DFT results

## SiGe (space group P3m1), +1% biaxial strain in the (10-10) plane
GGA-PBEsol results
lowest optical phonon at the zone centre (negative if imaginary): 62.95 cm⁻¹

## Sr₂TiPbO₆ (space group Fm3̄m)
GGA-PBEsol results
lowest optical phonon at the zone centre (negative if imaginary): -172.2 cm⁻¹

## Al₂AsSb (space group R3m), +2% biaxial strain in the (11-20) plane
GGA-PBE results
lowest optical phonon at the zone centre (negative if imaginary): 62.16 cm⁻¹

## lead fluoride (space group Fm3̄m)
GGA-PBEsol results
lowest optical phonon at the zone centre (negative if imaginary): 104.5 cm⁻¹

## LaVZn₂ (space group P4/mmm)
PET-OMat-S (machine-learned potential) results
remark: not the ground state
lowest optical phonon at the zone centre (negative if imaginary): 91.37 cm⁻¹

## 2H-MoTe2 (space group P63/mmc)
LDA results
lowest optical phonon at the zone centre (negative if imaginary): 28.45 cm⁻¹

## IrCoSi2 (space group P21)
GGA-PBEsol results
lowest optical phonon at the zone centre (negative if imaginary): 114.5 cm⁻¹

## PbSnTe2 (space group P4/mmm), -0.75% uniaxial strain along [100]
PET-MAD-S 1.6 (machine-learned potential) results
lowest optical phonon at the zone centre (negative if imaginary): -45.89 cm⁻¹